DFT results

1. Ni3Al9Si (space group P63/mmc): r²SCAN 3d orbital population per Ni atom (occupied states) 8.9, barycentre of the filled part of the Ni 3d band referenced to the Fermi energy -3.02 eV, 3p orbital population per Al atom (occupied states) 2.2, barycentre of the filled part of the Al 3p band referenced to the Fermi energy -4.89 eV, 3p orbital population per Si atom (occupied states) 3.0, barycentre of the filled part of the Si 3p band referenced to the Fermi energy -5.27 eV
2. HfMnGe (space group I4/mmm): r²SCAN 5d orbital population per Hf atom (occupied states) 3.2, barycentre of the filled part of the Hf 5d band referenced to the Fermi energy -2.41 eV, 3d orbital population per Mn atom (occupied states) 5.6, barycentre of the filled part of the Mn 3d band referenced to the Fermi energy -3.14 eV, 4s orbital population per Ge atom (occupied states) 1.3, barycentre of the filled part of the Ge 4s band referenced to the Fermi energy -9.53 eV
3. Fr2CaZn3F12 (space group R-3m): r²SCAN 3d orbital population per Zn atom (occupied states) 9.7, barycentre of the filled part of the Zn 3d band referenced to the Fermi energy -4.29 eV, 2p orbital population per F atom (occupied states) 5.7, barycentre of the filled part of the F 2p band referenced to the Fermi energy -2.17 eV
4. Co2Ni13 (space group P-1): r²SCAN 3d orbital population per Co atom (occupied states) 7.7, barycentre of the filled part of the Co 3d band referenced to the Fermi energy -2.95 eV, 3d orbital population per Ni atom (occupied states) 8.8, barycentre of the filled part of the Ni 3d band referenced to the Fermi energy -2.40 eV
5. La2CoP (space group Amm2): r²SCAN 5d orbital population per La atom (occupied states) 2.2, barycentre of the filled part of the La 5d band referenced to the Fermi energy -2.12 eV, 4f orbital population per La atom (occupied states) 0.2, barycentre of the filled part of the La 4f band referenced to the Fermi energy -1.65 eV, 3d orbital population per Co atom (occupied states) 7.8, barycentre of the filled part of the Co 3d band referenced to the Fermi energy -2.08 eV
6. C26H16CuN4O4 (space group P-1): r2SCAN+rVV10 2p orbital population per N atom (occupied states) 3.6, DOS-weighted average of E − E_VBM over occupied N 2p states -4.34 eV, 1s orbital population per H atom (occupied states) 0.7, DOS-weighted average of E − E_VBM over occupied H 1s states -6.25 eV, 3d orbital population per Cu atom (occupied states) 9.3, DOS-weighted average of E − E_VBM over occupied Cu 3d states -2.24 eV
7. Pt4Zn5Ga2 (space group P2/m): r²SCAN 4p orbital population per Ga atom (occupied states) 2.3, barycentre of the filled part of the Ga 4p band referenced to the Fermi energy -4.27 eV
8. ScMg8 (space group I4/mmm): r²SCAN 3d orbital population per Sc atom (occupied states) 2.4, barycentre of the filled part of the Sc 3d band referenced to the Fermi energy -1.00 eV
9. Ni6In2AlSn3 (space group Pmm2): r²SCAN 3d orbital population per Ni atom (occupied states) 8.9, barycentre of the filled part of the Ni 3d band referenced to the Fermi energy -2.11 eV, 5s orbital population per In atom (occupied states) 1.2, barycentre of the filled part of the In 5s band referenced to the Fermi energy -6.17 eV, 5p orbital population per In atom (occupied states) 2.3, barycentre of the filled part of the In 5p band referenced to the Fermi energy -3.74 eV
10. Ta2Mn5AlB2 (space group P4/mbm): r²SCAN 5d orbital population per Ta atom (occupied states) 4.0, barycentre of the filled part of the Ta 5d band referenced to the Fermi energy -2.93 eV, 3d orbital population per Mn atom (occupied states) 5.9, barycentre of the filled part of the Mn 3d band referenced to the Fermi energy -2.41 eV, 3p orbital population per Al atom (occupied states) 2.5, barycentre of the filled part of the Al 3p band referenced to the Fermi energy -3.58 eV
11. NaLaPo2 (space group R-3m): r2SCAN+rVV10 5d orbital population per La atom (occupied states) 1.8, DOS-weighted average of E − E_VBM over occupied La 5d states -1.86 eV, 4f orbital population per La atom (occupied states) 0.2, DOS-weighted average of E − E_VBM over occupied La 4f states -0.80 eV, 6p orbital population per Po atom (occupied states) 4.7, DOS-weighted average of E − E_VBM over occupied Po 6p states -1.44 eV
12. Mg4Au5Ga (space group P4/mmm): r²SCAN 5d orbital population per Au atom (occupied states) 9.8, barycentre of the filled part of the Au 5d band referenced to the Fermi energy -5.08 eV, 4s orbital population per Ga atom (occupied states) 1.5, barycentre of the filled part of the Ga 4s band referenced to the Fermi energy -5.98 eV, 4p orbital population per Ga atom (occupied states) 2.4, barycentre of the filled part of the Ga 4p band referenced to the Fermi energy -4.28 eV
13. Ni14ZnGa (space group Amm2): r²SCAN 4p orbital population per Ga atom (occupied states) 2.9, barycentre of the filled part of the Ga 4p band referenced to the Fermi energy -4.65 eV
14. Ca3Rh4Sb4 (space group Immm): r²SCAN 4d orbital population per Rh atom (occupied states) 8.6, barycentre of the filled part of the Rh 4d band referenced to the Fermi energy -2.19 eV, 5s orbital population per Sb atom (occupied states) 1.6, barycentre of the filled part of the Sb 5s band referenced to the Fermi energy -9.93 eV, 5p orbital population per Sb atom (occupied states) 3.8, barycentre of the filled part of the Sb 5p band referenced to the Fermi energy -3.34 eV
15. MnCoCuZn (space group F-43m): r²SCAN 3d orbital population per Mn atom (occupied states) 5.8, barycentre of the filled part of the Mn 3d band referenced to the Fermi energy -2.58 eV, 3d orbital population per Co atom (occupied states) 7.9, barycentre of the filled part of the Co 3d band referenced to the Fermi energy -2.05 eV, 3d orbital population per Cu atom (occupied states) 9.7, barycentre of the filled part of the Cu 3d band referenced to the Fermi energy -3.51 eV
16. La3PtGa3 (space group C2/m): r²SCAN 5d orbital population per La atom (occupied states) 2.1, barycentre of the filled part of the La 5d band referenced to the Fermi energy -1.82 eV, 4f orbital population per La atom (occupied states) 0.1, barycentre of the filled part of the La 4f band referenced to the Fermi energy -1.32 eV, 5d orbital population per Pt atom (occupied states) 8.9, barycentre of the filled part of the Pt 5d band referenced to the Fermi energy -3.43 eV
17. Nb2Cr4Al3C3 (space group C2/c): r²SCAN 2p orbital population per C atom (occupied states) 3.2, barycentre of the filled part of the C 2p band referenced to the Fermi energy -4.86 eV
18. LiTl2PaSe4 (space group P2/m): r2SCAN+rVV10 6s orbital population per Tl atom (occupied states) 1.9, DOS-weighted average of E − E_VBM over occupied Tl 6s states -4.50 eV, 6p orbital population per Tl atom (occupied states) 1.0, 6d orbital population per Pa atom (occupied states) 2.8, 5f orbital population per Pa atom (occupied states) 1.7, DOS-weighted average of E − E_VBM over occupied Pa 5f states -1.36 eV
19. K2S2O6 (space group P321): r²SCAN 3p orbital population per K atom (occupied states) 6.0, DOS-weighted average of E − E_VBM over occupied K 3p states -10.82 eV, 3p orbital population per S atom (occupied states) 1.8, DOS-weighted average of E − E_VBM over occupied S 3p states -6.24 eV, 2p orbital population per O atom (occupied states) 4.9, DOS-weighted average of E − E_VBM over occupied O 2p states -2.66 eV
20. Sr3Ga2GeSi (space group Imm2): r²SCAN 4s orbital population per Ga atom (occupied states) 1.2, barycentre of the filled part of the Ga 4s band referenced to the Fermi energy -6.93 eV, 4p orbital population per Ga atom (occupied states) 2.6, barycentre of the filled part of the Ga 4p band referenced to the Fermi energy -2.81 eV, 4s orbital population per Ge atom (occupied states) 1.5, barycentre of the filled part of the Ge 4s band referenced to the Fermi energy -8.35 eV
21. Ce2VO2Se2 (space group C2/m): r²SCAN 5d orbital population per Ce atom (occupied states) 1.3, DOS-weighted average of E − E_VBM over occupied Ce 5d states -4.77 eV, 4f orbital population per Ce atom (occupied states) 1.2, DOS-weighted average of E − E_VBM over occupied Ce 4f states -0.42 eV, 3d orbital population per V atom (occupied states) 3.6, DOS-weighted average of E − E_VBM over occupied V 3d states -1.44 eV
22. TmCo2Ge2 (space group I4/mmm): r²SCAN 4p orbital population per Ge atom (occupied states) 3.1, barycentre of the filled part of the Ge 4p band referenced to the Fermi energy -3.89 eV
23. Na4Ag3Br8 (space group C2/m): r2SCAN+rVV10 4d orbital population per Ag atom (occupied states) 9.8, barycentre of the filled part of the Ag 4d band referenced to the Fermi energy -2.70 eV, 4p orbital population per Br atom (occupied states) 5.6, barycentre of the filled part of the Br 4p band referenced to the Fermi energy -2.12 eV
24. CaMg4Rh2 (space group P42/mnm): r²SCAN 4d orbital population per Rh atom (occupied states) 9.1, barycentre of the filled part of the Rh 4d band referenced to the Fermi energy -1.81 eV